| Crystal | Symmetry | Functional | Mean atomic volume [Å³/atom] |
|---|---|---|---|
| monoclinic Cu₂InGaO₄ | C2/m, #12 | PET-OMAD-S (machine-learned potential) | 12.3 |